Calculated properties

compound; space group; case; theory; result; experiment
TaSeS; P3m1, #156; -; LDA; formation energy -1.0 eV/atom; -
potassium chromium chloride K2CrCl6; I4/mmm, #139; -; r2SCAN+rVV10; "density 2.60 g/cm³; energy above competing phases 28 meV/atom; cohesive energy 3.25 eV/atom; states at Fermi level 0.14 per eV per atom"; -
intermetallic Ti6PtCd; Pm-3, #200; -; r2SCAN; formation energy -0.3 eV/atom; -
intermetallic Hf3Pb; I4/mmm, #139; -; phonons alone in r2SCAN, at 300 K; mean free path of electrons at 300 K 4.4 nm; -
RbCaICl2; Cmcm; -; r2SCAN; formation energy -2.3 eV/atom; -
intermetallic ThHg3; P6_3/mmc, #194; -; PBEsol; resistivity at 300 K 32 μΩ cm; -
BaIr2Al9; P6/mmm; element: Al; PBEsol, harmonic; root-mean-square displacement of Al along one axis at 298 K by PBEsol 0.099 Å; -
barium lead bromide Ba3Pb2Br10; Pnma, #62; -; HSE06; computed least direct gap 4.62 eV; -
intermetallic ThTl3; Pm-3m, #221; -; isotropic Eliashberg theory in PBEsol; superconducting temperature by isotropic Eliashberg theory 0.2 K; superconducting temperature = 0.87 K
TlGe2SbSe6; P1, #1; -; PBEsol; magnetic moment 0.0 μB/atom; -
B19 VPt; -; -; r2SCAN; magnetic moment 0.0 μB/atom; -
Sc3BN; I4mm, #107; -; linear response in r2SCAN; electron-phonon coupling λ in r2SCAN 0.71; -
Zn2SnSiSb4; I-4; -; r2SCAN; magnetic moment 0.0 μB/atom; -
Ba2ScHO3; P4/nmm, #129; -; HSE06; computed band gap 4.9 eV; -
K5Sb2I; I4/mcm, #140; -; r2SCAN; "density-of-states mass of the holes 5.09 mₑ; holes' distance to the next band at their edge 0.25 eV; holes' least distance to the next band, among the states near their edge 0.09 eV; contrast between the electrons' and the holes' directions 38.3; mean mass of the heavier carrier 3.18 mₑ"; -
yttrium ruthenium rhodium boride YRu2RhB2; Cmmm, #65; -; r2SCAN; "spin polarisation of the current, negative for the minority spin 0.0 %; lowest plasma frequency of any direction 3.43 eV; highest plasma frequency of any direction 5.33 eV; resistivity times mean free path 12.4 10⁻¹⁶ Ω m²; resistivity times mean free path, along the best axis 8.2 10⁻¹⁶ Ω m²; resistivity times mean free path, along the worst axis 18.2 10⁻¹⁶ Ω m²"; -